compound; symmetry; system; functional; remark; anisotropic ¹⁹³Ir hyperfine constant b (A∥ = a + 2b) [MHz]
beta-gallium sesquioxide; -; point defect Ir(Ga), charge +1, spin 1/2, on the Ga site with 6 O at a mean 2.00 Å, about Cs symmetry, nucleus: Ir with 6 O at 1.95 to 2.04 Å, part of the defect and with the most spin; r2SCAN on HSE06 geometries; "transition-metal guests' couplings missed their lab check; the orbital term is left out, and may be large; the isotropic part lacks core polarization; in a test radical the isotropic part was over 25% off the all-electron value"; -17.9
monoclinic ZrO2; P21/c; Ir on Zr's site, charge +1, spin 1, about C1 symmetry, nucleus: Ir with 6 O at 1.85 to 2.05 Å, part of the defect and with the most spin; HSE06 hybrid DFT; "transition-metal guests' couplings missed their lab check; the ground state is unsure; the orbital term is left out, and may be large; the isotropic part lacks core polarization; in a test radical the isotropic part was over 25% off the all-electron value"; 11.8
α-aluminum(III) oxide; -; point defect Ir(Al), charge -3, spin 1/2, about C1 symmetry, nucleus: Ir with 3 O at 1.98 to 2.25 Å, part of the defect and with the most spin; r2SCAN on HSE06 geometries; "transition-metal guests' couplings missed their lab check; this charge is never the stable one; the orbital term is left out, and may be large; the isotropic part lacks core polarization; in a test radical the isotropic part was over 25% off the all-electron value"; -13.3